Mg6PtO8 (space group Cmmm, no. 65) was studied in r²SCAN, where its net moment equals 0.0 μB per atom.